{"formula": "amorphous SiO2 with a surface OH density of 4.1 nm⁻²", "case": "band of the Si-O stretch of OH bonded to Si (mixed with the motion of the slab's own bonds; the higher in wavenumber of 2 such; one mode per cell) at the reacting site before the step O-H* + Si2Cl6 → O-Si(SiCl3)Cl2* + HCl (SiCl3 = trichlorosilyl), cell area 1.5 nm²", "xc": "r2SCAN+rVV10", "remark": "not checked against measurements; one small patch, and a learned potential made the glass", "IR intensity per cell with the field normal to the surface [km/mol]": 59}
{"formula": "gas-phase reaction Zr(NMe2)3(O2CH) → Zr(NMe2)3 + O2CH", "xc": "a collision-limit estimate on PBE0-D3(BJ)", "remark": "not checked against measurements; the functionals disagree widely", "log10(k∞,max/s⁻¹) at 200 °C": -38.3, "log10(k∞,max/s⁻¹) at 300 °C": -28.3, "log10(k∞,max/s⁻¹) at 400 °C": -21.2}
{"formula": "one CO2 molecule on free-standing monolayer h-BN with a ten-atom hole (two fused rings) whose 8 rim atoms each carry one H", "case": "TS for traversing the defect, its two faces distinct once relaxed, one named upper by convention", "xc": "r2SCAN+rVV10", "longest C-O bond length in the molecule [Å]": 1.169, "hole enlargement (displacement away from the guest in the sheet plane, averaged over the nearest atoms) [Å]": 0.07, "maximal single-atom displacement in the host sheet [Å]": 0.99, "sheet deformation energy [eV]": 0.10, "total spin moment Ms [μ_B]": 0.00}
{"formula": "H-covered GaN(0001)", "case": "reaction Mg(C5H5)2(g) + H* → MgC5H5* + C5H6(g) (exchange with a surface group; the molecule's C atom bonds to the surface group's H atom, and the rest of the molecule stays on the surface) at a surface Ga atom, H on three top atoms in four, 1.05 nm² cell", "xc": "r2SCAN+rVV10", "remark": "not checked against measurements; other bonds change too", "precursor-state adsorption energy before reaction (negative = bound) [eV]": -1.06, "E_rxn (separated products vs. separated reactants) [eV]": 1.02, "energy of reaction from isolated reactants to adsorbed products, before any product desorbs [eV]": 0.22, "desorption energy of the volatile product [eV]": 0.80}
{"formula": "SiH3OC(CH3)(CHC(CH3)(O)) adsorbed on Ru/Si-terminated CsCl-type RuSi(110)", "xc": "optB88-vdW//rev-vdW-DF2", "remark": "the same calculation in rev-vdW-DF2 missed its lab check; a lower, chelated state may have been missed", "ΔE_ads (negative for stable adsorption) [eV]": -2.08, "formation energy w.r.t. CH4(g) + H2O(g) + SiH4(g) + H2(g) [eV]": 2.92}
{"formula": "gas-phase reaction MoCl5 + HI → MoCl4I + HCl", "xc": "transition-state theory with Eckart tunneling on CCSD(T)//ωB97X-D3(BJ)", "remark": "the same calculation in ωB97M-V missed its lab check on rates; its basis overbinds saddles with such heavy atoms, so the barrier is probably too low", "log10 rate constant (cm3 molecule-1 s-1, 100 °C, high-P limit)": -17.0, "log10 rate constant (cm3 molecule-1 s-1, 200 °C, high-P limit)": -16.3, "log10 rate constant (cm3 molecule-1 s-1, 300 °C, high-P limit)": -15.8, "log10 rate constant (cm3 molecule-1 s-1, 400 °C, high-P limit)": -15.4}
{"formula": "the gas-phase reaction Hf(NEt2)4 + H2O → Hf(NEt2)3(OH) + HNEt2", "xc": "r2SCAN-D4//PBE0-D3(BJ)", "remark": "not checked against measurements", "reaction enthalpy at 298 K [kJ mol⁻¹]": -70.8}
{"formula": "CH3CH(CH3)NH adsorbed on Ni/Si-terminated NiSi(111)", "xc": "r2SCAN+rVV10//rev-vdW-DF2", "remark": "the same calculation in rev-vdW-DF2 missed its lab check", "E_f [CH4(g)/NH3(g)/H2(g) reference] [eV]": 0.86}
{"formula": "CH2NCH adsorbed on Ni-terminated δ-Ni2Si(100) (axes b < a < c)", "xc": "optB88-vdW//rev-vdW-DF2", "remark": "the same calculation in rev-vdW-DF2 missed its lab check", "E_f [CH4(g)/NH3(g)/H2(g) reference] [eV]": 2.83}
{"formula": "Cl-terminated Si(001)-2×1 (except at the reaction site)", "case": "reaction Ge2H6(g) → Ge2H5* + H* (dissociative adsorption) at the two atoms of one dimer (bare Si and bare Si), 2.36 nm² supercell", "xc": "r2SCAN+rVV10", "remark": "this method missed its lab check on barriers", "E(TS) − E(adsorbed reactants) [eV]": 0.30, "E(TS) − E(separated reactants) [eV]": -0.50, "reverse activation barrier Ea,r [eV]": 2.26}
{"formula": "perovskite SrTiO3 with 4 Ti replaced by Sn in a supercell of 8 formula units", "case": "single SQS, zero stress, space group P1, pseudocubic axes with a ≤ b ≤ c", "xc": "DFT-LDA", "remark": "the same calculation in r2SCAN+rVV10 missed its lab check; the cell is polar, so this may be a frozen ferroelectric's response; omits the quantum motion that keeps real SrTiO3 non-polar", "wavenumber of the soft transverse optical phonon polarised along a [cm⁻¹]": 65, "polar soft-mode frequency ωSM along b [cm⁻¹]": 214, "soft-mode frequency ωs in the c direction [cm⁻¹]": 218, "fraction of the a-axis ionic permittivity due to the soft mode": 0.15, "fractional soft-mode contribution to ε_ion along b": 0.18, "c-axis soft-mode contribution normalized to the c-axis ionic dielectric constant": 0.24}
{"formula": "a-Si3N4 with 4.3 NH2/nm² and 4.3 NH/nm²", "case": "reaction [C4H7O2]* + MoO2Cl2 → Cl* + [C4H7O2]MoO2Cl at a full inhibitor layer of butanoic acid (bound by nPrCOOH + NH2* → C4H7O2* + NH3; 4.3 per nm²), less one molecule per cell,, 1.16 nm² supercell", "xc": "optB88-vdW//r2SCAN+rVV10", "remark": "not checked against measurements; an unconfirmed saddle; its edge-sharing tetrahedra may be unusually reactive; one patch of a glass that a learned potential made; the slab has a lower form", "transition-state energy referenced to the reactants at infinite separation [eV]": 0.78, "ETS − EIS, with the adsorbed state as initial state (IS) [eV]": 1.66}